{"formula": "single interstitial Mo atom in a-CaMgSi2O6", "case": "net charge +3, mean of the cells", "xc": "r2SCAN", "remark": "a learned potential made the glass", "Bader charge of Mo (at the transition state of migration) [e]": 1.86, "net spin moment (at the transition state of migration) [μB]": 3, "distance from Mo to its nearest atom (at the transition state of migration) [Å]": 2.05, "strain energy of the glass (at the transition state of migration) [eV]": 6.37}
{"formula": "gas-phase dissociative electron attachment e⁻ + SrCp2 → SrCp + Cp⁻", "xc": "CCSD(T)//ωB97X-D3(BJ)", "remark": "not checked against measurements", "thermochemical threshold energy at 0 K [eV]": 2.05}
{"formula": "alpha-Al2O3", "sg": "R-3c", "case": "La on Al's site next to Zr on Al's site, in its lowest form at each charge", "xc": "HSE06", "remark": "the supercell may bias an open shell's anisotropy; not checked against measurements", "change in formation energy at a hydrostatic volume change of -1.5% (charge 0) [meV]": 749, "change in formation energy at a hydrostatic volume change of +1.5% (charge 0) [meV]": -728, "change in formation energy at -2% biaxial strain in the (001) plane (charge 0) [meV]": 2076, "change in formation energy at +2% biaxial strain in the (001) plane (charge 0) [meV]": -1946, "change in formation energy at -1% strain under uniaxial stress along [100] in the most favourable orientation (charge 0) [meV]": 353, "change in formation energy at +1% strain under uniaxial stress along [100] in the most favourable orientation (charge 0) [meV]": -351}
{"formula": "rhombohedral MoS2", "case": "manganese on the molybdenum site", "xc": "HSE06", "remark": "less sure for a partly filled d or f shell; a charge may not be stable; this method missed its lab check", "transition level above valence band (-1/-2) [eV]": 1.08, "transition level below conduction band (-1/-2) [eV]": 0.22}
{"formula": "Si dangling bond back-bonded to three N atoms near the Si3N4/GaN(1-100) interface", "case": "4.5 Å into the amorphous Si3N4 from interface 1, total charge 0, reaction: Si• + H2 → Si-H + H", "xc": "LC-ωPBE", "remark": "one path at one site in one model; not checked against measurements", "reaction energy from separated reactants to separated products [eV]": 0.60}
{"formula": "ZnTe", "case": "phosphorus on the zinc site, in the q = +1 charge state", "xc": "HSE06", "remark": "from a small supercell, whose images affect the defect strongly", "distance from P to Te (the 4 nearest Te) [Å]": 2.71, "stretching force constant between P and Te (the 4 nearest Te) [eV/Å²]": 2.4}
{"formula": "hcp Ru symmetric tilt grain boundary with boundary plane (30-31) and tilt axis [1-210]", "case": "laterally clamped tension normal to the boundary at 0 K, bicrystal with 60 sites, least width 2.7 Å, boundary spacing 12 Å, 450 eV energy cutoff, clean bicrystal length as gauge length, tension counted positive", "xc": "r2SCAN", "remark": "a lower structure of the boundary may exist; the cell's two boundaries interact", "normal stress (at 0% strain) [GPa]": 0.1, "normal stress (at 3% strain) [GPa]": 12.9, "normal stress (at 6% strain) [GPa]": 21.0, "normal stress (at 9% strain) [GPa]": 24.6, "normal stress (at 12% strain) [GPa]": 28.3, "normal stress (at 13.5% strain) [GPa]": 30.1}
{"formula": "rhombohedral perovskite LaAlO3", "case": "tungsten interstitial defect", "xc": "r2SCAN", "remark": "the spin is unsure; a lower state may be missing; the guest may have taken a host atom's site", "unpaired electrons (charge +6)": 0.0, "unpaired electrons (charge +5)": 1, "local moment on the W atom (charge +5, in its PAW sphere) [μB]": 0.75}
{"formula": "HfF4(-111)", "case": "reaction Hf* + 4 F* + 3 CH3OH(g) → Hf vacancy + HfF(OCH3)3(g) + 3 HF(g) at a top Hf atom (originally bonded to 6 F), lateral cell area of 1.78 nm²", "xc": "HSE06-D3(BJ)//r2SCAN+rVV10", "remark": "r2SCAN+rVV10 missed its lab check on which materials etch", "overall reaction energy per atom removed [eV]": 3.97}
{"formula": "amorphous indium-gallium oxide (1:1 In:Ga)", "case": "O atom (bonded to 1 In and 2 Ga; 2.68 Å from the defect) at an O vacancy holding one H (charge -1; as H on metal; the missing O was bonded to 1 In and 3 Ga; nearest metals In at 1.5 Å, Ga at 1.7 Å, Ga at 2.1 Å, Ga at 2.7 Å and Ga at 3.0 Å)", "xc": "HSE06 on r2SCAN geometries", "remark": "such values missed their lab check; a learned potential made the glass; metals trap two of the electrons, and in HSE06 such forms are almost never as stable as charge +1; includes a lasting rearrangement of the glass", "quadrupole coupling C_Q of ¹⁷O [MHz]": 5.21}
{"formula": "rutile SnO2", "case": "defect pair of niobium on the tin site and indium on the tin site, charge +1, spin 1/2, about Cs symmetry, nucleus: In with 6 O at 2.09 to 2.28 Å, part of the defect, 2.28 Å from the atom with the most spin", "xc": "DD-PBE0 on HSE06 geometries", "quadrupole coupling eQVzz/h of ¹¹⁵In [MHz]": 223, "net spin on the atom (in its Voronoi cell) [electrons]": -0.005}
{"formula": "4H-SiC", "case": "defect pair of vanadium on the silicon site and scandium on the silicon site, 4H polytype, charge -1, spin 1/2, on the quasi-cubic site of Si and the quasi-cubic site of Si, about C1 symmetry, nucleus: Sc with 4 C at 2.10 to 2.14 Å, part of the defect, 3.09 Å from the atom with the most spin", "xc": "DD-PBE0 on HSE06 geometries", "remark": "transition-metal guests' couplings missed their lab check", "isotropic ⁴⁵Sc hyperfine coupling a [MHz]": -12.7, "axial ⁴⁵Sc hyperfine coupling b (A∥ = a + 2b) [MHz]": -1.73}
{"formula": "ZnS", "sg": "F-43m", "case": "P on S's site at the perfect screw dislocation, Burgers vector 1/2⟨110⟩, line along ⟨110⟩, core structure: shuffle set, in the middle of a six-membered ring, one defect per 15.2 Å of line", "xc": "r2SCAN", "distance from P to its nearest atom (at the core, charge -1) [Å]": 2.23, "Löwdin charge of P (at the core, charge -1) [e]": -1.46, "distance of its best site from the core's centre (charge -1) [Å]": 4.6, "excess Voronoi volume of its best site in the clean core (charge -1) [%]": 0.6}
{"formula": "ZrO2:Nd (6.25 cat%) in the monoclinic P21/c phase with compensating V_O on 1.56% of sites", "case": "coherent with the (111) plane of the polar phase at 0% biaxial strain, in its own most stable orientation, one SQS supercell (Zr30Nd2O63)", "xc": "r2SCAN", "remark": "not checked against measurements", "energy relative to the polar Pca21 film [meV per formula unit]": 60.9}
{"formula": "Si", "sg": "Fd-3m", "case": "Si-site Mg at a perfect (undissociated) screw dislocation, Burgers vector 1/2⟨110⟩, line along ⟨110⟩, core structure: glide set, reconstructed with a double period, one defect per 15.4 Å of line", "xc": "HSE06 on r2SCAN geometries", "remark": "not checked against measurements", "most stable charge state (at the core, Fermi level at mid-gap) [e]": 0.00, "most stable charge state (in the bulk, Fermi level at mid-gap) [e]": -1, "transition level above the bulk valence band (0/-1, at the core) [eV]": 0.79, "transition level above the bulk valence band (+1/0, in the bulk) [eV]": 0.24, "transition level above the bulk valence band (0/-1, in the bulk) [eV]": 0.45, "transition level above the bulk valence band (-1/-2, in the bulk) [eV]": 0.81}
{"formula": "the aqueous cleavage of the Si-N bond of Si(OH)3-NH2 (a cluster model of silicon nitride) by NH3", "case": "3 further explicit waters, etchant at 1 mol/L, associative path", "xc": "r2SCAN-D4/SMD//B3LYP-D4", "remark": "this method missed its lab check", "Gibbs energy of the reactant complex relative to the separated reactants (25 °C) [kJ/mol]": 5.3, "Gibbs energy of the first transition state relative to the separated reactants (Si-N forms, 25 °C) [kJ/mol]": 41.6, "Gibbs energy of the intermediate relative to the separated reactants (adduct, 25 °C) [kJ/mol]": 24.5, "Gibbs energy of the second transition state relative to the separated reactants (Si-N breaks, 25 °C) [kJ/mol]": 42.2, "Gibbs energy of the product complex relative to the separated reactants (25 °C) [kJ/mol]": -6.0}
{"formula": "reaction NiCp(NO)* → Ni(Cp)* + NO* on Al/Ni-terminated NiAl(110) precovered with 10.7 H per nm²", "case": "simulation cell of 0.94 nm² in the surface plane", "xc": "rev-vdW-DF2", "remark": "this method missed its lab check on clean surfaces' barriers; the barrier may be too high, as the path starts above the reactants' lowest state; the layer rearranges into a higher form than its reference, and a lower one may exist", "energy of the transition state relative to the gas-phase reactant [eV]": -0.92, "energy of the transition state less that on the clean surface, both relative to the gas [eV]": 0.59}
{"formula": "zircon-type ZrSiO4", "case": "copper on the zirconium site", "xc": "G₀W₀@r2SCAN + r2SCAN relaxation energies", "remark": "less sure for a partly filled d or f shell; an unsure finite-size correction; the host's gap may be too narrow; a doubtful quasiparticle; not converged with the cell's size; not checked against measurements", "transition level above valence band (-2/-3) [eV]": 6.75}
{"formula": "Au", "sg": "Fm-3m", "case": "vacancy-trapped nitrogen, nitrogen uptake from NH3 with H2 evolution, at a site bordered by 3 Au, counting the cost of creating the vacancy", "xc": "r2SCAN", "remark": "not checked against measurements", "solution energy (without zero-point energy) [eV]": 5.17, "solution energy (with zero-point energy) [eV]": 4.72}
{"formula": "missing oxygen atom with 2 added hydrogen atoms near the Si(001)/HfSiO4 interface", "case": "interface 1 (upper Si(001) against HfSiO4) + 0.4 Å into a-HfSiO4", "xc": "r2SCAN", "remark": "one site in one model; the passivant doesn't stay bonded at the defect; this method missed its lab check", "H-H bond length (charge state 0) [Å]": 0.745, "harmonic H-H stretch wavenumber (charge state 0) [cm-1]": 4335, "anharmonic H-H stretch wavenumber (charge state 0) [cm-1]": 4076, "harmonic D-D stretch wavenumber (charge state 0) [cm-1]": 3066, "anharmonic D-D stretch wavenumber (charge state 0) [cm-1]": 2936}
{"formula": "single sodium adatom on the germanium (100)-(2×1) surface with one hydrogen atom bonded to every dimer atom", "xc": "transition-state theory on rev-vdW-DF2 with r2SCAN+rVV10's prefactor", "remark": "the same calculation in r2SCAN+rVV10 missed its lab check on barriers; it lies within the top layers, so is no ordinary adatom", "rate per path of hopping in the second easiest direction (25 °C) [s⁻¹]": 3.3e+06, "rate per path of hopping in the second easiest direction (100 °C) [s⁻¹]": 4.2e+07, "rate per path of hopping in the second easiest direction (250 °C) [s⁻¹]": 7.7e+08, "rate per path of hopping in the second easiest direction (400 °C) [s⁻¹]": 3.8e+09}
{"formula": "bilayer of a-HfO2 on top of a-In2O3", "case": "In atom (bonded to 5 O at 2.08 to 2.18 Å; 2.5 Å from the defect's centre; 1.3 Å into the amorphous In2O3 from the interface) at an O vacancy with 2 N in place of 2 O beside it (charge +6; 1.3 Å into the amorphous In2O3 from the interface) in a stack", "xc": "PBEsol ΔSCF on HSE06 geometries", "remark": "atoms' shifts narrowly missed their lab check; one small model of the interface; includes a wider rearrangement of the stack; an unsure alignment; atoms move off their sites", "core-level In 3d binding-energy shift (relative to the same atom without the defect) [eV]": 0.48, "initial-state part of the In 3d shift (relative to the same atom without the defect) [eV]": 0.51, "final-state (screening) part of the In 3d shift (relative to the same atom without the defect) [eV]": -0.03}
{"formula": "amorphous oxide with a metal composition of In:Ga:Zn = 1:1:2", "case": "O atom (bonded to 3 In and 1 Zn; 3.12 Å from the defect) at an O vacancy holding two H (charge +2; as one H on metal and a hydroxyl; the missing O was bonded to 1 Ga and 2 Zn; nearest metals Ga at 1.9 Å, Zn at 2.0 Å, Zn at 2.5 Å, Ga at 3.3 Å and Zn at 3.4 Å)", "xc": "LAK on r2SCAN geometries", "remark": "such values missed their lab check; a learned potential made the glass", "quadrupole coupling C_Q of ¹⁷O [MHz]": 2.57}
{"formula": "Al6Re", "sg": "Cmcm", "case": "Cl substituting for Al in an off-center position, Wyckoff position 8e (Al)", "xc": "LAK + defect scattering theory", "remark": "not checked against measurements; only the initial slope, as a whole at.% may add far less", "residual resistivity in the dilute limit (averaged over directions) [μΩ cm per at.%]": 71.1}